DFT results

compound, space group, system, theory, remark, result, measured
Ta2NbN3, P63/mmc, "neutral Ta vacancy, 48-atom cell, from the pure elements", DFT (PBEsol), -, E_f 3.05 eV, -
KMnCl3, "P-1, no. 2", -, DD-RSH-CAM, -, calculated max. energy gap near E_F 8.293 eV; calculated energy gap between occupied and unoccupied states 8.293 eV; largest single-site spin moment (m_max) 4.590 Bohr magnetons, "KMnCl3 (α, Pnma): ordered moment = 4.6 μB (for Mn)"
NiAu3(110) surface, "P4/mmm, no. 123", 8.2 Å film, HSE03, -, WF 5.08 eV, -
TaCr3Al2C2, P3m1, "neutral O interstitial, 32-atom cell", HISS, "doubtful: the average over energy may be far from the value at the Fermi level itself, and can even change the other way", density of states within about 0.4 eV of the Fermi energy 0.272 states/eV per atom, -